We ran r²SCAN+rVV10 on a stepped Au(100) surface with a single Co adatom at a close-packed step and found that its distance to the nearest Au atom (at the step's foot) is 2.55 Å, its Bader charge (at the step's foot) is 0.56 e and its magnitude of its Hirshfeld spin moment (at the step's foot) is 2.15 μB.